First-principles data

When an O atom (neighbours Ga at 1.91 Å (which has 4 O), Zn at 1.93 Å (4 O), Zn at 2.13 Å (4 O), In at 2.18 Å (3 O); 2.52 Å from the defect) at an O vacancy (charge 0; the missing O was bonded to 3 In and 1 Zn; nearest metals In at 1.3 Å, In at 2.1 Å, Zn at 2.2 Å, In at 2.9 Å and Ga at 3.0 Å) in InGaZnO4 with an amorphous structure (convolved with a 1 eV broadening function, energies calibrated on the observed peak of ZnO) is calculated with r2SCAN with half a core hole (remark: not checked against measurements; a learned potential made the glass), the peak photoabsorption cross section in the single-peaked O K-edge spectrum is 1.21 Mb.